## (100) CoCuAl surface (P2$_{1}$/m), 7.7 Å thick layer
HSE03 results
density of electronic states g(E) within roughly 0.2 eV on either side of the Fermi level: 0.336 states/eV per atom
spin polarisation near the Fermi level: -12.99 %
maximum local spin moment: 1.939 μB

## SrYPt2P2 (P-3m1)
OFR2 results
density of electronic states g(E) within roughly 0.2 eV on either side of the Fermi level: 0.212 states/eV per atom

## Ba4Zn2PNAs2 (Pm)
DFT (PBEsol) results
mean N NN distance: 1.912 Å
mean P NN distance: 2.274 Å

## LiMgPdSn-type TiFeCoSn, neutral Fe on the Ti site (Fe$_{\mathrm{Ti}}$), 32-atom host supercell
DFT (PBEsol) results
average displacement of first-nearest-neighbor atoms away from the defect site: -0.011 Å
maximum atomic displacement in the host lattice: 0.029 Å

## MoO$_{2}$, (111) film, around 8 angstroms thick, outermost oxygen swapped out for selenium
HSE06 hybrid DFT results
remark: doubtful: the run may have ended in a false, metastable or unconverged electronic or spin state
net magnetization: 0.22 μ_B/atom

## (100) ordered In$_{0.2}$Al$_{0.8}$P surface (I-4), 17.5 Å thick layer
DFT (PBEsol) results
computed smallest valence-to-conduction band gap at the same k-point: 0.782 eV

## Ca3Ru4Ga4 (I-43m), neutral Ca-on-Ru antisite, 33-atom cell
r2SCAN meta-GGA results
density of electronic states g(E) within roughly 0.4 eV on either side of the Fermi level: 0.585 states/eV per atom

## ordered InP$_{0.25}$Sb$_{0.75}$ (R3m)
DFT (PBEsol) results
Debye temperature derived from elastic moduli: 206.8 K

## Na$_{2}$AgTlF$_{6}$ (R3), Sn replacing Tl (Sn$_{\mathrm{Tl}}$), substitution level 1/4
r2SCAN meta-GGA results
ΔE$_{sub}$: -2.53 eV

## Ti$_{3}$RuZn$_{2}$, (101) film, ~9 Å thick ({310} of the parent cubic lattice)
BEEF-vdW results
vacuum work function: 3.97 eV

## USi3 (Pm-3m), (311) surface, 12.0 Å film
r2SCAN meta-GGA results
density of electronic states g(E) within roughly 0.2 eV on either side of the Fermi level: 1.010 states/eV per atom

## La$_{2}$GaTe (R-3m)
DFT (PBEsol) results
remark: without LO-TO splitting
highest optical phonon frequency at Γ: 159 cm-1